{"compound": "In2Ga3AlAs6", "space_group": "P3m1", "method": "DFT-LDA", "atomic volume [Å³ per atom]": 24}
{"compound": "orthorhombic Pt2GeSi", "space_group": "Pmc21, orthorhombic", "system": "biaxially strained by +2% in the (001) plane, cell otherwise fixed", "method": "DFT (PBEsol)", "electronic density of states near the Fermi level (within about 0.2 eV) [states/eV per atom]": 0.254, "energy relative to the unstrained structure [meV/atom]": 13.90, "direction-averaged in-plane stress σip (positive for tension) [GPa]": 6.872}
{"compound": "PbCd5S2Se4", "space_group": "Cm", "system": "-1.5% uniaxial strain along [010]", "method": "DFT-LDA", "calculated direct band gap [eV]": 1.055}
{"compound": "tetragonal tungsten(VI) oxide", "space_group": "P4/ncc, tetragonal", "method": "DFT (PBE)", "total-energy difference E − E_P4/nmm [meV/atom]": -0.050}
{"compound": "rhombohedral InCrO3", "space_group": "R3c, rhombohedral", "system": "biaxially strained by +2% in the (10-10) plane, cell otherwise fixed", "method": "vdW-DF2", "magnetization M [μ_B/atom]": 0.6}
{"compound": "MoSe2", "system": "sheet, +1.5% biaxial strain in its plane", "method": "DFT (PBEsol)", "electron affinity [eV]": 4.0}
{"compound": "monoclinic Fe2Ni5", "space_group": "C2/m, monoclinic", "system": "(001) biaxial strain, ε = +1.5%", "method": "revPBE", "magnetization M [μ_B/atom]": 1.2}
{"compound": "monoclinic Al2PAs", "space_group": "Cm, monoclinic", "system": "biaxially strained by +1.6% in the (001) plane, cell otherwise fixed", "method": "DFT (PBE)", "remark": "doubtful", "electron effective mass [m₀]": 0.34}
{"compound": "cubic Na3ScI6", "space_group": "Fm-3m, cubic", "system": "external pressure of 6 GPa", "method": "AM05", "calculated electronic band gap [eV]": 2.0}
{"compound": "hexagonal VReS2Te2", "space_group": "P-6m2, hexagonal", "method": "DFT-LDA", "atomic volume [Å³ per atom]": 19}
{"compound": "MoSSe", "system": "freestanding sheet, uniaxially strained in-plane by +2%, normal to a shortest lattice vector, remaining dimensions unchanged", "method": "GFN1-xTB (tight binding)", "calculated electronic band gap [eV]": 1.1}
{"compound": "BiInBr6", "system": "freestanding sheet", "method": "DFT (PBE)", "ionisation energy [eV]": 7.1}